Computed values

Within M05-2X, GaScN2 (R-3m, No. 166) (at 2.5 GPa) is found to have a calculated Eg (direct) of 7.369 eV.
RbIF2 (P63/mmc, No. 194) (on the lattice of CsIF2) was studied in HSE06, where its calculated Eg (direct) equals 3.696 eV.
Within DD-PBE0, PtS2Cl6 (P-1, No. 2) (at 8 GPa) is found to have a calculated Eg (direct) of 2.962 eV.
Within LDA, InRhTiMg (F-43m, No. 216) (on the lattice of MgTiRhAl) is found to have a calculated Eg (direct) of 1.373 eV.
Within r²SCAN0, SrHfF6 (R-3m) (on the lattice of SrTiF6) is found to have a calculated Eg (direct) of 10.55 eV.
FeRu3Ga12 (Amm2) (+1.2% biaxial strain in the (001) plane) was studied in HSE06, where its calculated Eg (direct) equals 1.267 eV, its energy relative to the unstrained structure equals 3.659 meV/atom and its half-trace of the in-plane stress tensor (compression negative) equals 2.828 GPa.
cadmium germanium nitride (I-42d, No. 122) was studied in revM11, where its calculated Eg (direct) equals 7.559 eV.
Sr2Ca2Cd2P2BiSb (Cm, No. 8) was studied in CAM-B3LYP+SOC, where its calculated Eg (direct) equals 3.058 eV.